First-principles data

hybrid DFT (HSE06) predicts that PbSn3S4 (Pm) has a theoretical largest eigenvalue gap in the neighborhood of the Fermi level of 0.946 eV and a theoretical HOMO-LUMO gap of 0.946 eV.
DD-RSH-CAM predicts that Na2CdGeO4 (I-4, no. 82) has a theoretical largest eigenvalue gap in the neighborhood of the Fermi level of 5.943 eV and a theoretical HOMO-LUMO gap of 5.943 eV.
M05-2X gives Ca5Se4Te (I4/m) a theoretical largest eigenvalue gap in the neighborhood of the Fermi level of 5.265 eV and a theoretical HOMO-LUMO gap of 5.265 eV.
hybrid DFT (HSE06) predicts that Fe_Ru in Na4RuH6 (R-3c, no. 167) (site fraction 1/4) has a theoretical largest eigenvalue gap in the neighborhood of the Fermi level of 3.360 eV and a theoretical HOMO-LUMO gap of 3.360 eV.
hybrid DFT (HSE06) gives Nb2AsP (Pc, no. 7) a theoretical largest eigenvalue gap in the neighborhood of the Fermi level of 0.312 eV.
PBE0 predicts that neutral Va_S (site 2 of 3) in Zn6S5Se (C2, no. 5) (cell size N_atoms = 36) has a theoretical largest eigenvalue gap in the neighborhood of the Fermi level of 3.505 eV and a theoretical HOMO-LUMO gap of 3.505 eV.
optB86b-vdW predicts that Sb_S in MoSTe (Pnma, no. 62) (site fraction 1/8) has a theoretical largest eigenvalue gap in the neighborhood of the Fermi level of 0.670 eV and a theoretical HOMO-LUMO gap of 0.000 eV.
MS0 gives Si_V in Sr3MgV2O9 (P-3m1, no. 164) (site fraction 1/6) a theoretical largest eigenvalue gap in the neighborhood of the Fermi level of 1.282 eV and a theoretical HOMO-LUMO gap of 0.126 eV.